At the r2SCAN+U level, potassium cuprate(III) (Cmcm) (temperature: 300) shows a largest principal value of the r2SCAN+U BTE lattice thermal conductivity tensor at room temperature of 13.18 W/m-K, an average lattice thermal conductivity of the isotopically pure crystal at room temperature (BTE, r2SCAN+U) of 6.29 W/m-K, a four-phonon contribution to the total scattering rate of heat-carrying phonons at room temperature (BTE, r2SCAN+U) of 15.5 %, a r2SCAN+U BTE phonon MFP at 50% thermal conductivity accumulation at room temperature of 8.0 nm, an a-axis lattice thermal conductivity κ_lat at room temperature (r2SCAN+U, phonon BTE) of 2.08 W/m-K and a b-axis κL at room temperature from the phonon BTE with r2SCAN+U of 3.31 W/m-K.

According to r2SCAN+U, MnGe₂O₆ (P4₂/mnm) (temperature: 300) (remark: without scattering by spins) has a largest principal value of the r2SCAN+U BTE lattice thermal conductivity tensor at room temperature of 46.39 W/m-K, an average lattice thermal conductivity of the isotopically pure crystal at room temperature (BTE, r2SCAN+U) of 39.12 W/m-K, an a-axis lattice thermal conductivity κ_lat at room temperature (r2SCAN+U, phonon BTE) of 33.03 W/m-K, a b-axis κL at room temperature from the phonon BTE with r2SCAN+U of 33.03 W/m-K and a phonon thermal conductivity in the c direction at room temperature from the BTE with r2SCAN+U force constants of 46.39 W/m-K.